First-principles data

the reaction PF2O* → PF2* + O* on Ir(111) was studied in harmonic transition-state theory on rev-vdW-DF2 (remark: this method missed its lab check on barriers), where its log10 k_fwd (s⁻¹) at 200 °C equals -5.8, its log10 k_fwd (s⁻¹) at 300 °C equals -2.5, its log10 k_fwd (s⁻¹) at 400 °C equals -0.2 and its log10 of the reverse rate constant in s⁻¹ at 300 °C, per site at unit coverages equals 1.2.
the reaction Ru(C6H6)(chd)* → Ru(chd)* + C6H6* on Ru(0001) precovered with 3.8 NH per nm² (1.59 nm² cell, chd: 1,3-cyclohexadiene) was studied in harmonic transition-state theory on RPBE//rev-vdW-DF2 (remark: the path may rise further; any barrier to entering the layer is left out; only an estimate, as no saddle converged; may be too fast, as any rise to the separated fragments isn't counted), where its common logarithm of the reaction probability per surface collision from the gas phase at 300 °C, layer blocking not included equals -20.8.
the gas-phase reaction MgEt2 → MgEt + Et was studied in a collision-limit estimate on CCSD(T)//PBE0-D3(BJ) (remark: not checked against measurements), where its log10 of the upper limit to the high-pressure-limit rate constant (s⁻¹) at 200 °C equals -6.8, its log10 of the upper limit to the high-pressure-limit rate constant (s⁻¹) at 300 °C equals -2.3 and its log10 of the upper limit to the high-pressure-limit rate constant (s⁻¹) at 400 °C equals 0.9.
gaseous Hf(MeCp) (name: (methylcyclopentadienyl)hafnium) was studied in ωB97M-V without VV10//ωB97X-D3(BJ) (remark: not checked against measurements), where its mean static electronic polarisability equals 22.9 Å³.
N on O's site in amorphous In-Ga-Zn oxide (In:Ga:Zn = 10:1:1) (mean over 3 sites with 4 In around the replaced O) was studied in DFT-HSE06 (remark: a learned potential made the glass; not checked against measurements, and a related check on crystals missed; the RPA puts such levels lower in energy), where its (1+/1−) transition level below the conduction band equals 0.50 eV.
The band of the symmetric Cu-N stretch of NH bonded to C and two Cu (one mode per cell) at the reacting site after the step aniline → NHPh* + H* (aniline dissociates at a bond to H) on pristine Cu(111) slab (cell covering 0.9 square nanometres) was studied in rev-vdW-DF2 (remark: not checked against measurements; the product may have lower forms), where its IR intensity per cell with the field normal to the surface equals 3.5 km/mol.
Ta (Im-3m) (in compression along [111], other stresses relaxed) was studied in DFT-r2SCAN (remark: past the first instability in r2SCAN), where its [1-10] lateral strain at a longitudinal compressive strain of 22% equals 8.2 %, its [1-10] lateral strain at a longitudinal compressive strain of 24% equals 8.9 %, its [1-10] lateral strain at a longitudinal compressive strain of 26% equals 9.5 %, its [1-10] lateral strain at a longitudinal compressive strain of 28% equals 10.2 % and its [1-10] lateral strain at a longitudinal compressive strain of 30% equals 10.9 %.
Within PBEsol ΔSCF on r²SCAN+rVV10 geometries, a Si atom (in SiH2; bonded to 2 H, and to 2 N of the surface) of the adsorbed product of the step N-H* + N-SiH3* → (N)2SiH2* + H2 (earlier: SiH3(NiPr2) binds at N-H and loses NiPr2 as HNiPr2) on β-Si3N4(0001) (6.0 NH2/nm², 6.0 NH/nm²) (adsorbed at an areal density of 0.67/nm²) (remark: not checked against measurements; the product may have lower forms) is found to have a shift in Si 2p3/2 binding energy from that of Si bonded to 3 H and N in SiH3(NiPr2) vapor of -1.79 eV.
Within r²SCAN+rVV10, the 180° domain wall on (31-40) in wurtzite BN (an IDB* with a kink every 3½ cells, whose step moves those kinks, at +4% biaxial strain across the polar axis) is found to have a d_mean(B) inside a domain of 1.603 Å, a l_av(B), domain wall of 1.598 Å and a mean bond length l_av of B at the top of the barrier to domain-wall motion of 1.595 Å.
aqueous [Y(HO2)2(OH)(H2O)3] (dodecahedral, singlet, ligand bound by 2 O and 2 OH, protonated at coordinated O ×2; ligand, in any protonation state: peroxide) was studied in ωB97M-V/SMD//B3LYP-D4 with 12 explicit outer waters, where its net IAO charge on the outer-sphere waters equals -0.09 e.
Within DFT-r2SCAN, Si substituting for Ta in amorphous Ta75Si25 (site average) (remark: not checked against measurements; a learned potential made the glass; sites were chosen for an easy hop of the host's atom) is found to have an E_bind to an adjacent Ta vacancy (> 0 for attraction) of 0.10 eV, a ΔE‡ for the hop into a neighboring Ta vacancy of 0.44 eV and a ΔQ relative to Ta self-diffusion (ΔE_m − E_b, vacancy mechanism, E_b > 0 for attraction) of -0.05 eV.
Within DFT-r2SCAN, Ti on the Ru site in RuAl (Pm-3m) is found to have a partial charge on titanium from Bader analysis of 1.25 e, a Ti site moment, m(Ti) of 0.0 μ_B, a relaxation volume of 5.1 Å³, a shortest Ti-Al interatomic distance of 2.73 Å and a shortest Ti-Ru interatomic distance of 2.85 Å.